Calculations on the O_N–H_i pair in h-boron nitride (at the measured lattice, charge +1, spin 1/2, about Cs symmetry, nucleus: B with 3 N at 1.43 to 1.45 Å, 2.97 Å from the atom with the most spin, mean of 2 alike) with HSE06 hybrid DFT (remark: in a test radical the isotropic part was over 25% off the all-electron value) yield an isotropic ¹¹B hyperfine coupling a of -3.95 MHz and an axial ¹¹B hyperfine coupling b (A∥ = a + 2b) of -0.88 MHz.